Calculated properties

Formula; Space group; System; Method; Least pitch of two waveguides at 560 nm [nm]
Zn3Al2Te6; R3; gap: HSE06, wavelength: 560, height: 112; MPB, on r2SCAN with the gap of HSE06; 494